Computed values

methylated a-SiO2 representing SiOCH, with surface densities of 2.8 nm⁻² for Si-CH3 and 1.4 nm⁻² for OH, trimethylamine adsorbed, 1.45 nm² cell, gas at 10 Pa
functional: transition-state theory on ωB97M-V//r²SCAN+rVV10
remark: not checked against measurements; one patch of a glass that a learned potential made; the slab may have a lower form
lg θ_eq for molecular adsorption at 250 °C, with no reactions considered: -5.3

first transition state in the aqueous cleavage of the Sn-O bond of Sn(OH)3-OSi(OH)3 (a cluster model of a silicate of Sn) by HCl, 3 further explicit waters, etchant at 1 mol/L, its parts already together, a path on which the metal first binds the new group; at this point: Sn-Cl forms
functional: B3LYP-D4/C-PCM
Sn-O bond distance (bond to the leaving group): 1.962 angstrom
imaginary-mode frequency ν_i (magnitude): 69 1/cm
length of the forming Sn–Cl bond: 3.406 angstrom
angle of the bond being formed to the leaving-group bond: 80 °

amorphous multicomponent oxide with In, Ga and Zn cations in a mole ratio of 2:1:3, O atom (neighbours Ga at 1.86 Å (which has 4 O), Zn at 2.10 Å (4 O), Zn at 2.19 Å (4 O), In at 2.19 Å (5 O); 2.37 Å from the defect) at an O vacancy (charge 0; the missing O was bonded to 2 In, 1 Ga and 1 Zn; nearest metals In at 1.9 Å, In at 2.2 Å, Ga at 2.4 Å, Zn at 3.0 Å and Zn at 3.4 Å)
functional: LAK ΔSCF on r²SCAN geometries
remark: not checked against measurements; a learned potential made the glass; includes a lasting rearrangement of the glass
O 1s binding energy relative to the average for oxygen in the defect-free film: 0.25 eV

reaction cyclo[CH2CH2CHCHCH]* → CpH* + H* on Si-terminated tetragonal MoSi2(112)
functional: harmonic transition-state theory on optB88-vdW//rev-vdW-DF2
remark: the same calculation in rev-vdW-DF2 missed its lab check on barriers
log10 of the reverse rate constant in s⁻¹ at 300 °C, per site at unit coverages: 3.2

indium gallium zinc oxide in P2/m, Sn_Ga–O_i center, with its cations ordered, in its lowest form at each charge
functional: HSE
remark: not checked against measurements
lowest principal value of the elastic dipole tensor for q = -1, E_F = E_VBM (positive = expansive): 14.9 eV
intermediate principal value of the elastic dipole tensor (positive = expansive) for charge state -1, Fermi level at the VBM: 23.0 eV
most positive principal value of the elastic dipole tensor for charge state -1, Fermi level pinned at the VBM (positive for an expansive defect): 24.7 eV

bare Cu(111), tetrakis(dimethylamido)hafnium adsorbed on a full inhibitor layer of acetylacetone (enol) (bound by Hacac → C5H7O2* + ½ H2; 2.7 per nm²), less one molecule per cell,, 1.48 nm² cell
functional: r²SCAN+rVV10
remark: the inhibitors move aside, over an unknown barrier
shortest distance from the molecule's N to the surface's Cu: 2.09 angstrom
shortest distance from the molecule's Hf to the surface's Cu: 2.81 angstrom
z-position of the precursor Hf relative to the top heavy atom of the undisturbed layer: -0.9 angstrom
q_Bader of the adsorbed molecule: 0.06 e

adsorption system of AlCl3 on hydroxylated HfO2(001) (monoclinic phase), 7.6 bridging OH nm^-2, coverage 0.95 per nm², intact
functional: rev-vdW-DF2//r²SCAN+rVV10
remark: not checked against measurements; at best metastable, as a reacted form is lower in r2SCAN+rVV10
adsorption energy with respect to 1/2 Al2Cl6(g): -1.81 eV

elemental ruthenium in P6_3/mmc, unsupported 1.41-nm-thick nanosheet with (10-10) faces, made, 12 atomic layers, both faces Ru-terminated and cut 0.78 Å above the next layer
functional: RPBE on rescaled r²SCAN geometries
remark: this method missed its lab check on elements' work functions
work function Φ: 4.60 eV

Cu2O(100) surface bearing 5.6 bridging OH groups per nm², representing the native oxide of copper, reaction Ru(EtCp)2 → C14H17Ru* + H* (by C-H scission, and then H2O leaves to the gas; Ru(EtCp)2 = bis(ethylcyclopentadienyl)ruthenium) at a full inhibitor layer of bis(dimethylamino)dimethylsilane (bound by SiMe2(NMe2)2 + H* → SiC4H12N* + C2H7N; 1.4 per nm²), less one molecule per cell,, 1.43 nm² cell, gas at 10 Pa
functional: transition-state theory on r²SCAN+rVV10
remark: not checked against measurements; with estimated vibrations
Arrhenius activation energy E_a with the adsorbed state as initial state, T = 250 °C: 1.43 eV
base-10 logarithm of the Arrhenius A factor for reaction from the adsorbed precursor state in s⁻¹ at 250 °C: 13.6
log10 of the forward rate constant from the adsorbed state (s⁻¹) at 250 °C: -0.1
log10 of the rate constant of the reverse reaction in s⁻¹ at 250 °C: 10.9
log10 of the reaction probability at 250 °C: -7.2

interstitial Ga in amorphous W2N, relaxed from the largest voids, mean over sites
functional: RPBE on r²SCAN geometries
remark: not checked against measurements; a learned potential made the glass; the glass settled further at some sites
formation energy with μ_Ga = E(bulk Ga): 0.48 eV

O-precovered Mo(110) (15.2 O per nm²) with adsorbed H2O, 1.12 nm² cell
functional: RPBE//rev-vdW-DF2
remark: the same calculation in rev-vdW-DF2 missed its lab check on clean surfaces; the surface itself rearranges
surface binding energy of the adsorbate, E_b (negative if bound): -0.48 eV
change in E_ads with respect to the pristine surface (positive = less strongly bound): -0.19 eV

Si(100)(2×1)-H, one H atop each dimer atom, etch step (*Si)2(*SiH)SiH + H2O(g) + H2O(g) → (*Si)2(*SiH)Si(OH) + H2(g) + H2O(g) (H2O replacing H, with a second H2O as the proton's relay), 1.18 nm² cell
functional: HSE06-D3(BJ)//r²SCAN+rVV10
remark: not checked against measurements
E_coads of both molecules before reaction (negative if bound): -0.59 eV
net reaction energy including product desorption, relative to the separated reactants: -0.46 eV
energy of the adsorbed products relative to the separated reactants, before desorption: -0.94 eV
ΔE_des for both gaseous products: 0.48 eV